r2SCAN predicts that ScInO3 in Pna2_1, No. 33 has a mean distance from Sc to its 6 nearest neighbours of 2.138 Å.
LDA predicts that thortveitite (Sc2Si2O7) in C2/m, No. 12 has a mean distance from Sc to its 6 nearest neighbours of 2.097 Å.